DFT results

formula, symmetry, system, theory, remark, result
second transition state in the aqueous cleavage of the Si-O bond of Si(OSiH3)2(OH)-OSiH3 (a cluster model of SiO2) by HO2⁻ (keeping its O-O bond), -, "3 further explicit waters, etchant at 1 mol/L, associative path; at this point: Si-O breaks", ωB97M-V/SMD//B3LYP-D4, -, Si–O(leaving group) Wiberg bond index 0.18; partial charge on the central Si from IAO population analysis 1.88 e; IAO charge on the leaving O -1.02 e
isolated system of one neutral krypton atom and one neutral mercury atom, -, "lowest electronic state found, spin-unrestricted", scalar-relativistic Hartree-Fock, unlike r2SCAN's, difference between the numbers of majority- and minority-spin electrons at 0.45 Å 2
elementary step SiHBr2* → SiBr2* + H* on the Si-terminated (210) surface of TiSi (cell with b < c < a), -, -, r2SCAN+rVV10//rev-vdW-DF2, the same calculation in rev-vdW-DF2 missed its lab check, transition-state energy relative to the adsorbed reactant 0.54 eV
"Ir_Co in CoSi2(111) (Si-terminated, site depth 3.8 Å)", -, -, r2SCAN+rVV10 on rescaled rev-vdW-DF2 geometries, the same calculation in rev-vdW-DF2 missed its lab check on pure metals; the thin clean slab is slightly more stable with its upper planes slid, "formation energy of substitutional Ir on the Co site, referenced to solid Ir and ferromagnetic solid Co -0.12 eV"
the product complex of the gas-phase ligand exchange Nb(CH3O)5 + SiH2Cl2 → Nb(CH3O)4Cl + SiH2ClOCH3, -, singlet, PW6B95-D3(BJ)//ωB97X-D3(BJ), not checked against measurements, enthalpy relative to the separated reactants at 298 K -121.5 kJ mol⁻¹
isolated system of one neutral iron atom and one neutral hafnium atom, -, "lowest electronic state found, classical scattering by the repulsive part of the potential, by centre-of-mass energy", scalar-relativistic LDA, not checked against measurements, momentum-transport cross section for collisions at 100 eV 3.72 Å²; momentum-transport cross section for collisions at 300 eV 2.52 Å²; momentum-transport cross section for collisions at 1000 eV 1.50 Å²; momentum-transport cross section for collisions at 3000 eV 0.835 Å²
zinc blende SiGe, F-43m, "iron at an interstitial site (Fe_i), an ordered alloy, charge +1, spin 3/2, about C3v symmetry, nucleus: Ge with 4 Si at 2.38 to 2.40 Å, 4.89 Å from the atom with the most spin", DD-PBE0 on HSE06 geometries, -, net unpaired spin inside the atomic Voronoi polyhedron 0.031 electrons
"Mo adatom on freestanding pristine 1H-WSe2 monolayer, biaxially stretched by 4%", -, -, rev-vdW-DF2 on r2SCAN+rVV10 geometries, not checked against measurements; may not be converged; assumes that the spin changes freely, activation energy for penetration of the sheet from its lowest-energy site 2.70 eV
O⁺ fragment ion production via e⁻ + FeOBr2 → FeBr2 + O⁺ + 2e⁻ in the gas phase, -, -, r2SCAN-D4//ωB97X-D3(BJ), not checked against measurements; the double hybrid and the other functionals disagree, reaction threshold energy from thermochemistry at 0 K 17.04 eV
atomic O adsorbed on Mo(110) precovered with 2.9 (CH3)3CN per nm², -, 1.75 nm² cell, rev-vdW-DF2, this method missed its lab check on clean surfaces, E_form using H2O gas and H2 gas as references -1.91 eV
non-crystalline InGaZnO4, -, "O atom (of a hydroxyl; neighbours Zn at 1.94 Å (which has 4 O), In at 2.09 Å (5 O); H at 0.972 Å; 0.97 Å from the defect) at interstitial H (charge +1; as a hydroxyl; nearest metals In at 2.6 Å, Ga at 2.7 Å, Zn at 2.7 Å, Zn at 2.8 Å and Ga at 3.0 Å)", LAK on r2SCAN geometries, such values missed their lab check; a learned potential made the glass, ¹⁷O quadrupole coupling constant (C_Q) -6.47 MHz; ηQ 0.61
Cu, Fm-3m, "substitutional Mo-F pair (both on Cu sites), 108-site supercell, 4.14 Å apart, on lattice sites 3.57 Å apart, sharing no host neighbours", r²SCAN, this method missed its lab check on indium's pairs in Cu and Ag, "E_bind (> 0 attractive, < 0 repulsive) -0.035 eV"
W(CH3)2* → W(CH2)(CH3)* + H* on the Si-terminated tetragonal WSi2(112) surface, -, -, RPBE//rev-vdW-DF2, "the barrier may be too low, as DFT didn't follow the whole path", transition-state energy relative to the adsorbed reactant 0.66 eV
Cu adatom defect on a suspended 1T-HfS2 monolayer, -, -, HSE, "a shallow level, mostly set by the cell's size; depends on the cell's size; such values missed their lab check", E(+1/0) - E_VBM 1.89 eV; E_CBM - E(+1/0) 0.29 eV; defect level ε(+1/0) with respect to the vacuum level -5.17 eV
elementary step AlF2* + * → AlF* + F* on Ru(0001), -, -, harmonic transition-state theory on optB88-vdW//rev-vdW-DF2, the same calculation in rev-vdW-DF2 missed its lab check on barriers, "log10(kf/s⁻¹) at 200 °C 2.4; log10(kf/s⁻¹) at 300 °C 4.2; log10(kf/s⁻¹) at 400 °C 5.5; log10(k_rev/s⁻¹) at 300 °C, per site at unit coverages 11.0"
amorphous In-Zn-O with In:Zn = 1:5, -, "Zn atom (bonded to 5 O; to 4 O without the defect; 3.05 Å from the defect) at an O vacancy (charge +2; the missing O was bonded to 3 In; nearest metals In at 2.1 Å, In at 2.3 Å, In at 2.9 Å, Zn at 2.9 Å and Zn at 3.1 Å)", r²SCAN, such values missed their lab check; a learned potential made the glass; includes a lasting rearrangement of the glass, ⁶⁷Zn quadrupole coupling constant (C_Q) -23.0 MHz; ηQ 0.88
one indium atom on an unsupported 1T-phase ZrS2 monolayer with one sulfur vacancy on the upper side, -, where it lands from below, r2SCAN+rVV10, the spin state depends on the k-mesh, "Hirshfeld spin population of In, N↑ − N↓ 0.00 μ_B; N↑ − N↓ 1 μ_B"
reaction CO* → C* + O* on Si-terminated tetragonal MoSi2(112), -, -, RPBE//rev-vdW-DF2, the surface itself rearranges, transition-state energy relative to the adsorbed reactant 1.02 eV; transition-state energy referenced to the vapour-phase reactant 0.71 eV
the Ru-rich antiphase boundary on (1 0 0) with displacement vector 1/2[1 -1 1] in CsCl-type RuAl, -, -, r2SCAN + Landauer transport, this method missed its lab check on pure metals' clean boundaries, ASR (area-specific resistance) 3.71 fΩ m²; R̄ 82.5 %; Landauer conductance per unit area 0.2226 ×10¹⁵ S/m²
clean TiN(100) surface, -, "ordered monolayer of the phosphonic acid C12H27O3P (R-PO(OH)2 → RPO3* + H2, R = dodecyl), 3.74 molecules per nm², 1 per cell", rev-vdW-DF2, not checked against measurements, energy change per molecule on reaction of the gas with the uncoated surface (negative if energy is released) -3.60 eV; monolayer formation energy per unit area from the uncoated surface and the gas (negative if favourable) -13.5 eV/nm²; substrate work function before coating 3.20 eV
Si2N2O, Cmc21, "O on N's site, charge 0, spin 1/2, about C1 symmetry, nucleus: N with 3 Si at 1.73 to 1.74 Å, 2.67 Å from the atom with the most spin", DD-PBE0 on HSE06 geometries, this charge is never the stable one, a_iso(¹⁴N) 8.61 MHz; ¹⁴N dipolar HFCC A_dip (A∥ = A_iso + 2A_dip) 2.54 MHz; CQ(¹⁴N) -2.01 MHz; net unpaired spin inside the atomic Voronoi polyhedron 0.057 electrons
a free-standing (100) film of 8 cation layers cut from tetragonal (P42/nmc) Hf0.5Zr0.5O2, -, "indexed on a 3.6 × 3.6 × 5.2 Å cell, Hf and Zr in alternate planes, 2×1 cell, bare", r2SCAN+rVV10, not checked against measurements, bulk energy of the parent phase with respect to monoclinic P21/c bulk 94.5 meV per cation
polar orthorhombic ZrO2 (space group 29) with cation-site Pb at 3.12% and compensating O vacancies on 1.56% of the O sublattice, -, "stress-free, one quasi-random Zr31PbO63 cell, uniform polarization reversal with the polar and spacer layers swapping roles", HSE06 on r2SCAN+rVV10 geometries, not checked against measurements, polarisation switching barrier 46.3 meV per formula unit
β-ZrF4(100), -, "reaction Zr* + 4 F* + 2 Si(CH3)3(OCH3)(g) → Zr vacancy + ZrF2(OCH3)2(g) + 2 SiF(CH3)3(g) at a top Zr atom (originally bonded to 6 F), 1.54 nm² cell", r2SCAN+rVV10, this method missed its lab check on which materials etch, overall reaction energy per atom removed 3.19 eV